DFT results

ωB97X-D3(BJ) predicts that gaseous NbCl5(CO) (name: carbonylpentachloroniobium) has a shortest center-to-ligand Nb-Cl distance of 2.235 angstrom, a maximum centre-to-ligand Nb–Cl distance of 2.311 angstrom, a d(Nb–C) of 2.414 angstrom, a narrowest C–Nb–Cl angle of 80 °, a largest C–Nb–Cl bond angle of 180 ° and a narrowest Cl–Nb–Cl angle of 88 °.

CCSD(T)//ωB97X-D3(BJ) predicts that the dissociative attachment process e + SnH3(CF3) → H + SnH2(CF3)⁻ in the gas phase (remark: not checked against measurements) has a thermodynamic threshold (T = 0 K) of 0.58 eV.

DFT-r2SCAN gives TaMoN (space group P4/nmm) (remark: the lattice has imaginary phonons at 295 K in one or more functionals) a unit-cell parameter a of 3.0775 angstrom and a cell parameter along the c axis of 7.8151 angstrom. Experimentally, it has a = 3.081, c = 7.8 Å (Z phase, filled θ-CuTi type).

r2SCAN+rVV10//rev-vdW-DF2 predicts that Rh(CH2CHCH2)3* → Rh(CH2CHCH2)2(CH2CHCH)* + H* on Rh(111) precovered with 12.7 H/nm² (1.57 nm² cell) (remark: the same calculation in rev-vdW-DF2 missed its lab check on clean surfaces' barriers; the slab's lower magnetic state isn't used) has a forward barrier Ea,fwd, referenced to the adsorbed reactant of 0.64 eV and a change in apparent activation energy relative to the clean surface, both measured from the gas phase of 0.20 eV.

r2SCAN+rVV10//rev-vdW-DF2 predicts that the H-transfer step from adsorbed CH2CH2CH2C to the Ru(0001) surface, CH2CH2CH2C* → CHCH2CH2C* + H* (remark: the same calculation in rev-vdW-DF2 missed its lab check) has a forward barrier Ea,fwd, referenced to the adsorbed reactant of 0.37 eV.

B2GP-PLYP-D3(BJ)//ωB97X-D3(BJ) predicts that dissociative ionization of gaseous ReO(OH) into Re(OH) + O⁺ + 2 e⁻ by electron impact (remark: not checked against measurements) has a thermodynamic threshold (T = 0 K) of 20.52 eV.

transition-state theory on optB88-vdW//r2SCAN+rVV10 predicts that the reaction [C2H3O2]* + HfCp(OMe)3 → OMe* + [C2H3O2]Hf(C5H5)(OMe)2 (HfCp(OMe)3 = (cyclopentadienyl)trimethoxohafnium) at a full inhibitor layer of acetic acid (bound by AcOH + NH2* → C2H3O2* + NH3; 4.3 per nm²), less one molecule per cell, on amorphous Si3N4, surface groups: 4.3 NH2/nm² + 4.3 NH/nm² (1.16 nm² cell, gas at 10 Pa) (remark: not checked against measurements; its edge-sharing tetrahedra may be unusually reactive; one patch of a glass that a learned potential made; the slab has a lower form; with estimated vibrations) has a log10 of the net rate per site in s⁻¹ at 150 °C, ignoring competing reactions of -13.2, a log10 of the net rate per site in s⁻¹ at 250 °C, ignoring competing reactions of -11.9 and a log10 of the net rate per site in s⁻¹ at 350 °C, ignoring competing reactions of -11.0.

LAK on r2SCAN geometries predicts that an In atom (bonded to 5 O at 2.12 to 2.19 Å) in InGaZnO4 quenched into the amorphous state at 270 K ps⁻¹ (defect-free, quenched sample 1) (remark: such values missed their lab check, which had only other elements; a learned potential made the glass; the sign means little, as η is near 1) has a nuclear quadrupole interaction constant C_Q(¹¹⁵In) of -170 MHz.

ωB97M-V//ωB97X-D3(BJ) gives the gas-phase dissociative ionization e⁻ + GeH2Me → GeH2 + CH3⁺ + 2 e⁻ (remark: not checked against measurements) a thermodynamic threshold (T = 0 K) of 11.83 eV.

HSE06-D3//r2SCAN+rVV10 predicts that MoO2Cl2 adsorbed on bare bixbyite In2O3(111) (coverage 0.56 per nm², reacted: split into MoO2Cl (on In and O) and Cl (on In), 1 Mo-Cl bond opened) (remark: not checked against measurements; other products may be lower) has an adsorption energy of the reacted state relative to the gas-phase molecule (negative if exothermic) of -3.81 eV.

a mean-field microkinetic model on optB88-vdW//rev-vdW-DF2 (worse than guessing on published processes) gives thermal ALD, film: TaSi2, starting surface: TaSi2(10-12), Si-terminated, pulse sequence: Ta(CH3O)5, SiH3CH3 (doses: 10 Pa for 2 s then 100 Pa for 10 s, with 5 s purges) (remark: this model missed its lab check; growth from the precursor alone may be false; the model has no sink for the precursor's carbon, so any that stays limits growth; saturation is unsure, as dense layers rebuild the surface; no growth of TaSi2, with solid TaC favoured; that may be false, as this functional puts deposition too far uphill) a net number of Si atoms deposited per unit area per cycle at 100 °C of 0.00 atoms/nm² and a net number of Ta atoms deposited per unit area per cycle at 100 °C of 0.00 atoms/nm².

r2SCAN on HSE06 geometries gives a vacancy of Ge next to a vacancy of Ge in diamond-cubic Ge (space group Fd-3m) (at the measured lattice, charge -3, spin 1/2, about C1 symmetry, nucleus: Ge with 4 Ge at 2.45 to 2.52 Å, 2.52 Å from the atom with the most spin) (remark: probably depends on the cell's size; sensitive to the k-mesh) a Voronoi atomic spin population ρ of 0.043 electrons.

HSE06 at r2SCAN's lattice predicts that the Hf_{Y}-N_{O} associate in cubic yttrium oxide (space group Ia-3) (charge +1, C1 symmetry, local vibrational mode: the only one, mainly a stretch of Hf-N) (remark: its lab check passed, but had no case like this; may lie within the host's longitudinal optical band) has a vibrational frequency in the harmonic approximation of 643 cm-1.

DFT-r2SCAN gives N_O in amorphous In-Ga-Zn-O (In:Ga:Zn = 1:1:4) (charge -1, as a nitride ion, with N bonded to Ga at 1.83 Å, Zn at 1.85 Å, Zn at 1.90 Å) (remark: a learned potential made the glass; in a larger cell the conduction band may take its electrons) a highest harmonic LVM wavenumber of the defect in a rigid host of 739 cm-1 and a q_Bader of that N of -1.53 e.

LAK on r2SCAN geometries predicts that an O atom (bonded to 2 In and 2 Zn; to 3 In and 1 Zn without the defect; 2.61 Å from the defect) at an O vacancy (charge +2; the missing O was bonded to 3 In and 1 Zn; nearest metals Zn at 2.1 Å, In at 2.5 Å, In at 2.8 Å, In at 2.9 Å and Zn at 3.2 Å) in amorphous In-Ga-Zn oxide (In:Ga:Zn = 5:1:3) (remark: such values missed their lab check; a learned potential made the glass; includes a lasting rearrangement of the glass) has an electric quadrupole coupling constant C_Q of the O-17 nucleus of 2.27 MHz.

r2SCAN + Landauer transport gives silicon replacing nickel at a Σ9 (221)/[1-10] symmetrical tilt grain boundary in NiAl with the CsCl structure (4.06 solute atoms per nm²) (remark: this method missed its lab check on pure metals' clean boundaries; a lower structure may exist; may not be converged) an excess specific resistance relative to the clean boundary of 0 fΩ m², a RA product of 1.11 fΩ m², a mean electron reflectance of 54.1 % and a ballistic Landauer conductance per unit area of 0.4855 ×10¹⁵ S/m².